First-principles data

## Zn2SiS4 (space group I-42d)
r2SCAN meta-GGA results
me*: 0.41 m₀

## Ni2FeTaO6 (space group R3)
AM05 results
remark: doubtful
me*: 3.27 m₀

## Al7N2P2As3 (space group Cm), on the lattice of Ga7N2P2As3
DFT (PBEsol) results
remark: doubtful
me*: 0.31 m₀

## Al2Se3 (space group I41md)
BLYP results
me*: 0.28 m₀